Computed values

r²SCAN gives Rh2PdSn4 (R-3m) a modulus of rigidity of 41.1 GPa, an E-modulus of 111 GPa, a Poisson's ratio (μ) of 0.35, a mass per unit volume of 9.17 g cm⁻³, a K of 122 GPa and a universal anisotropy index A^U of 1.1.
r²SCAN gives Rb₃NpO₄(OH)₂·H₂O (P2₁/c, monoclinic) a Pugh's ratio B/G of 2.66, a longitudinal sound velocity vL of 3.05 km/s, a transverse sound velocity of 1.53 km/s, an average speed of sound of 1.71 km/s, a θD of 208 K and a minimum lattice thermal conductivity of 0.57 W/mK.
HSE06 predicts that AgNiSbS₃ (P2₁2₁2₁, orthorhombic) has a calculated band gap Eg of 1.7 eV.
r²SCAN predicts that Sc₃Nb₂WC₆ (C2/m, monoclinic) has a calculated band-gap energy (incl. SOC) of 0.00 eV.
r2SCAN+rVV10 gives IrTe₂S₆ (C2/m, monoclinic) a DOS(EF) (with SOC) of 0.21 per eV per atom.
r2SCAN+U+rVV10 predicts that CsCoScCl₆ (C2, monoclinic) has a modulus of the cobalt nuclear quadrupole coupling e²Qq/h of 83.3 MHz, a highest-frequency Co NQR line of 17.8 MHz, a Sc-site Vzz of -0.097 ×10²¹ V/m², a ηQ(Sc) of 0.70, a modulus of the scandium nuclear quadrupole coupling e²Qq/h of 0.516 MHz and a highest-frequency Sc NQR line of 0.105 MHz.
r²SCAN gives NiCo₄VS₈ (R3m, rhombohedral) an electron density-of-states effective mass of 1.2 mₑ, an effective DOS Nc (T = 300 K) of 3.2e+19 cm^-3, an energy offset of the next same-spin conduction band of 0.01 eV, an effective mass (holes) of 1.6 mₑ, a hole density-of-states effective mass of 1.7 mₑ and a valence-band effective DOS at 300 K of 5.7e+19 cm^-3.
r²SCAN gives Mg8In5Ga (I-4) an average Bader volume per Mg atom of 8.8 Å3, an average Bader volume per In atom of 43.4 Å3 and an average Bader volume per Ga atom of 39.2 Å3.
r2SCAN+U gives ZnFe(O₂)F₅ (Imma, orthorhombic) a me* of 31.00 mₑ.
r²SCAN gives Mg₃Pd₇Si₄ (C2/m, monoclinic) a shortest Pd–Si bond length of 2.33 Å, a shortest Mg–Pd bond length of 2.82 Å and a shortest Mg–Si bond length of 2.84 Å.
r²SCAN predicts that ScHf₃Ni₄ (Pm, monoclinic) has an ε2^inter(0.5 eV) of 78, an ε2^inter(0.75 eV) of 53, an ε2^inter(1 eV) of 36, an ε2^inter(1.25 eV) of 29, an ε2^inter(1.5 eV) of 23 and an ε2^inter(2 eV) of 22.
r²SCAN gives SrPd₉Ga₃ (C2/m, monoclinic) an unscreened Drude ħω_p of 3.95 eV, a minimum unscreened plasma energy over polarizations of 3.74 eV, a quasi-static Q_LSPR (−ε1/ε2) at 633 nm of 0.22, a solar energy absorption of an opaque layer of 39 %, a luminous transmittance of a 10 nm thick film of 25 % and a hyperbolic spectral bandwidth Δ(ħω) of 0.00 eV.
r²SCAN predicts that Na₂Mo₄O₁₃ (P1̄, triclinic) has an electron density-of-states effective mass of 4.9 mₑ, an effective DOS Nc (T = 300 K) of 2.7e+20 cm^-3, an energy of the next conduction band above the lowest one of 0.35 eV, an effective mass (holes) of 2.8 mₑ, a hole density-of-states effective mass of 5.6 mₑ and a valence-band effective DOS at 300 K of 3.3e+20 cm^-3.
r2SCAN+rVV10 predicts that KInP (C2/m, monoclinic) has an elastic stiffness constant C46 of 0.5 GPa.
r²SCAN gives VMnNiPt (Pmmm, orthorhombic) a C_abs/V of a small sphere in water (400–700 nm) of 8.5 μm²/μm³ and a C_abs/V of a small sphere in water (700–1350 nm) of 2.5 μm²/μm³.
r2SCAN+rVV10 gives BaRuAs (P4/nmm, tetragonal) an ε2^inter(3 eV) of 11 and an ε2^inter(5 eV) of 6.4.